{"formula": "ScSiS", "sg": "P4/nmm", "xc": "PBEsol with the coupling to phonons", "Sommerfeld constant γ [mJ/(mol K²)]": 3.08}
{"formula": "Ba2RhH4", "sg": "I4/mmm", "xc": "DFT (r2SCAN)", "cell volume per atom [Å³ per atom]": 18}